HSE06 run on La5NS4(11-20) slab (space group R-3m, rhombohedral), 7.9 Å film finished: calculated bandgap = 0.00 eV
r2SCAN run on Ti2Zr2N3 (space group C2/m, monoclinic) finished: smallest interatomic separation = 2.063 Å
PBEsol run on Ca2H3F (space group Pmc2_1, orthorhombic) (remark: doubtful) finished: harmonic average of the effective mass of holes over crystal directions = 2.378 m_0
BEEF-vdW run on Rh2CuAl (space group P4/mmm), neutral Al-on-Rh antisite, 32-atom cell, from the pure elements (remark: doubtful: it includes the strain energy of another functional's geometry) finished: defect formation energy = -0.28 eV
PET-OMat-S (machine-learned potential) run on MgSc3Zn (space group Cmcm) finished: lowest zone-center optical phonon frequency (negative if imaginary) = 88.30 1/cm
HSE06+BSE run on Cs2I3Br (space group Cm, monoclinic) finished: E_b (lowest direct exciton) = 1.657 eV, lowest bright exciton energy = 2.009 eV
r2SCAN run on Pd2V3 (space group I4/mmm, tetragonal), Vac_V (q = 0) center (8-fold site), 25-atom cell finished: average outward movement of the atoms coordinating the defect site = -0.060 Å, maximum displacement of a host atom from its unrelaxed position = 0.068 Å
PBEsol+DMFT run on PdPt3Fe4 (space group P4/mmm, tetragonal), H_i (q = 0) center, 32-atom cell finished: maximum long-time d-shell magnetic moment in the paramagnetic phase = 2.705 Bohr magnetons, instantaneous d-shell moment (maximum over sites) = 2.892 Bohr magnetons
PBEsol run on Ni8PtCo2(100) slab (space group C2/m, monoclinic), 18.4 Å film finished: mean nearest-neighbour (NN) spacing = 2.407 Å, distance between the top and bottom atomic planes of the slab = 17.54 Å, smallest interatomic separation = 2.313 Å
r²SCAN+D3(BJ) run on AgCs2Cl7 (space group C2/m, monoclinic), V_Cl (q = 0) center (4-fold site), 30-atom cell finished: net spin magnetic moment per cell = 1 Bohr magnetons, maximum atom-resolved spin moment = 0.153 Bohr magnetons
r2SCAN run on Ti3Co4Al (space group P4/mmm), Pb substituting for Al, 1 in 4 finished: density of states within about 0.4 eV of the Fermi energy = 0.388 states/eV per atom, DOS spin polarization near E_F = 82.62 %, net spin magnetic moment per cell = 12.81 Bohr magnetons, maximum atom-resolved spin moment = 1.251 Bohr magnetons
HISS run on Zn3Cu13 (space group P-6m2, hexagonal), Cd_Zn center (site 2 of 2), 1 in 9 finished: density of states within about 0.4 eV of the Fermi energy = 0.198 states/eV per atom